CaHfO3 defect pyrochlore, P1 crystal, free of mechanical stress; HSE06 on r²SCAN+rVV10 geometries (remark: not checked against measurements; the defect-pyrochlore cell is probably only metastable; the defect-pyrochlore cell is partly reconstructed; the defect-pyrochlore cell's phonons weren't tested); calculated band gap: 4.78 eV
transformation of HF plus SiH2(OH)(OSiH3) into SiH2F(OH) plus SiH3(OH) under aqueous conditions, undissociated solutes at 1 mol L⁻¹ in pure water, no explicit solvent molecules; ωB97M-V/SMD//B3LYP-D4 (remark: checked against only a few measurements; the continuum hydrates HF too weakly); G(products) − G(reactants) at 25 °C: -28.9 kJ/mol; reaction electronic energy: -25.7 kJ/mol
gaseous Mo(cod)(CO)4⁺, doublet, cation of: tetracarbonyl(1,5-cyclooctadiene)molybdenum; ωB97X-D3(BJ); E_ZPE: 5.951 eV
hcp Ru(0001) / P-3m1 Pt2Al3(11-20) junction, ordered bottom → top, 12:2 lateral supercell, strained ≤2.1%, close-packed directions in parallel; r2SCAN meta-GGA (remark: this method missed its lab check; an idealized interface); Wad (Pt2Al3 on Ru): 3.51 J/m2